Simulation summary

compound, system, method, remark, result
clean Ge(100)-p(2×2) surface with asymmetric dimers, "surface Ge atom (bonded to H and 3 Ge; 0.7 Å below the adsorbate-free surface's top heavy atom) beside reacted B2H6 (rearranged), coverage = 0.78/nm2", HSE06 ΔSCF on r2SCAN+rVV10 geometries, "its lab check passed, but had no case like this; a 3p hole stands in for the 3d one; other products may be lower", "core-level Ge 3d5/2 binding energy (from the vacuum level of the adsorbate-free surface, calibrated to one measured line) 34.19 eV; core-level Ge 3d5/2 binding-energy shift (relative to the substrate's own line) 0.37 eV"
bare W(110), "Ge atom (in GeH; bonded to H, and to 4 W of the surface) of reacted GeH4 (split into GeH (on W) and 3 × H (on W)), coverage 0.88 per nm²", PBEsol ΔSCF on r2SCAN+rVV10 geometries, "its lab check passed, but had no case like this; a 3p hole stands in for the 3d one; other products may be lower", "core-level Ge 3d5/2 binding energy (from the Fermi level, calibrated to one measured line) 28.66 eV"
"Si0.5Ge0.5(100)-(2×1), with one H on each dimer atom", "surface Ge atom (bonded to H and 2 Ge, and to C of the adsorbate; 0.1 Å above the adsorbate-free surface's top heavy atom) beside reacted CF2 (inserted into a surface Ge-Si bond), coverage 0.82 per nm²", HSE06 ΔSCF on r2SCAN+rVV10 geometries, one random arrangement of the alloy; a 3p hole stands in for the 3d one; other products may be lower, "core-level Ge 3d5/2 binding energy (from the vacuum level of the adsorbate-free surface, calibrated to one measured line) 34.12 eV; core-level Ge 3d5/2 binding-energy shift (relative to the substrate's own line) 0.43 eV"
pristine iridium (111) substrate, "Ge atom (in Cl3Ge; bonded to 3 Cl, and to Ir of the surface) of reacted GeCl4 (split into Cl3Ge (on Ir) and Cl (on Ir)), coverage = 0.98/nm2", PBEsol ΔSCF on r2SCAN+rVV10 geometries, "its lab check passed, but had no case like this; a 3p hole stands in for the 3d one; other products may be lower", "core-level Ge 3d5/2 binding energy (from the Fermi level, calibrated to one measured line) 30.43 eV"
pristine copper (111) substrate, "Ge atom (in C3H9GeO3; bonded to 3 O, and to Cu of the surface) of reacted Ge(OMe)4 (split into C3H9GeO3 (on Cu) and CH3O (on Cu)), coverage = 1.14/nm2", RPBE ΔSCF on r2SCAN+rVV10 geometries, "its lab check passed, but had no case like this; a 3p hole stands in for the 3d one; other products may be lower", "core-level Ge 3d5/2 binding energy (from the Fermi level, calibrated to one measured line) 30.26 eV"
α-cristobalite SiO₂(101) surface with 4.9 single silanol groups per nm², "Ge atom (in GeH2; bonded to 2 H, and to O and Si of the surface) of reacted GeH2 (turned into GeH3O (with OH from the slab, on Si)), coverage = 0.61/nm2", PBEsol ΔSCF on r2SCAN+rVV10 geometries, "its lab check passed, but had no case like this; a 3p hole stands in for the 3d one; other products may be lower", "core-level Ge 3d5/2 binding energy (from the vacuum level of the adsorbate-free surface, calibrated to one measured line) 36.34 eV"
bare C54-TiSi2(001), "Ge atom (bonded to 4 H, and to 2 Si and 2 Ti of the surface) of intact adsorbed GeH4, coverage 0.64 per nm²", r2SCAN ΔSCF on r2SCAN+rVV10 geometries, "its lab check passed, but had no case like this; the thin slab distorts; the surface is metastable, as it has a lower form; partly dissociated, with a bond stretched by over 18%; a 3p hole stands in for the 3d one; at best metastable, as a reacted form is lower", "core-level Ge 3d5/2 binding energy (from the Fermi level, calibrated to one measured line) 29.89 eV"
gaseous digermane (Ge2H6), "Ge atom (bonded to 3 H and Ge; one of 2 alike), isolated molecule", r2SCAN ΔSCF on r2SCAN+rVV10 geometries, a 3p hole stands in for the 3d one, "core-level Ge 3d5/2 binding energy (from the vacuum level, calibrated to one measured line) 36.37 eV; core-level Ge 3d5/2 binding-energy shift (relative to Ge bonded to 4 H in gaseous GeH4) -0.48 eV; initial-state part of the Ge 3d5/2 shift (relative to Ge bonded to 4 H in gaseous GeH4) 0.05 eV; final-state (screening) part of the Ge 3d5/2 shift (relative to Ge bonded to 4 H in gaseous GeH4) -0.53 eV"
"bare Si(100), with buckled dimers (p(2×2))", "Ge atom (in Cl2Ge; bonded to 2 Cl, and to Si of the surface) of reacted GeCl4 (split into Cl2Ge (on Si) and 2 × Cl (on Si)), coverage 0.85 per nm²", HSE06 ΔSCF on r2SCAN+rVV10 geometries, "its lab check passed, but had no case like this; a 3p hole stands in for the 3d one; other products may be lower; less sure, as electrons probably drifted into a level that the hole pulls down", "core-level Ge 3d5/2 binding energy (from the vacuum level of the adsorbate-free surface, calibrated to one measured line) 35.97 eV"